* stepped Pt(100) surface with a single Cu adatom at a close-packed step: PBEsol (remark: the same calculation in r2SCAN+rVV10 missed its lab check on metal adatoms) adsorption energy at the step's foot, from the free atom (negative if bound) -4.348 eV
* a single Ni adatom at an A step (with a square microfacet) of Al(111): RPBE (remark: the same calculation in r2SCAN+rVV10 missed its lab check on metal adatoms; the adatom is metastable, as it's lower once it enters or rearranges the surface) adsorption energy at the step's foot, from the free atom (negative if bound) -4.661 eV
* isolated Ta atom adsorbed at the B-type ledge of Ir(111) (triangular microfacet geometry): r2SCAN+rVV10 (remark: this method missed its lab check on metal adatoms; the program warned about an electronic state) adsorption energy at the step's foot, from the free atom (negative if bound) -9.479 eV
* a single Zr adatom at an A step (with a square microfacet) of Cu(111): PBEsol (remark: the same calculation in r2SCAN+rVV10 missed its lab check on metal adatoms; the adatom is metastable, as it's lower once it enters or rearranges the surface) adsorption energy at the step's foot, from the free atom (negative if bound) -6.076 eV